IrNiRu<sub>2</sub>Cu<sub>2</sub> (C2/m) | PBEsol | formation energy 0.14 eV/atom
Ba<sub>2</sub>CuO<sub>4</sub> (I4/mmm) | SevenNet-l3i5 (machine-learned potential) | formation energy -1.70 eV/atom
HfTiNi<sub>2</sub>GaBi (Fdd2) | r2SCAN | formation energy -0.50 eV/atom
RbCaF3 (P4/mbm) | PBEsol+D3(BJ) (remark: doubtful: it includes the strain energy of another functional's geometry) | formation energy -3.51 eV/atom
Mg<sub>2</sub>NiPdO<sub>6</sub> (R3) | HSE06 | formation energy -1.46 eV/atom
ordered ScAs<sub>0.5</sub>Sb<sub>0.5</sub> (P4/mmm) | PET-OMat-S (machine-learned potential) | formation energy -1.09 eV/atom
La<sub>3</sub>GeS<sub>2</sub> (P-3m1) | r²SCAN-L (remark: doubtful: it includes the strain energy of another functional's geometry) | formation energy -1.90 eV/atom
Mg<sub>3</sub>Sc<sub>4</sub>Hf (P4/mmm) | PET-MAD-S 1.6 (machine-learned potential) | formation energy 0.00 eV/atom
HfZr<sub>2</sub>S<sub>2</sub>Te<sub>4</sub> (Cm) | LAK (remark: doubtful: it includes the strain energy of another functional's geometry) | formation energy -1.19 eV/atom
Mn<sub>2</sub>SbVO<sub>6</sub> (P2<sub>1</sub>/c) | PBEsol (remark: not the ground state) | formation energy -1.56 eV/atom
TaW<sub>4</sub>Mo<sub>4</sub> (I4/mmm) | PBEsol | formation energy -0.07 eV/atom
CrPtNi3 (C2/m) | WC (remark: doubtful: it includes the strain energy of another functional's geometry) | formation energy -0.07 eV/atom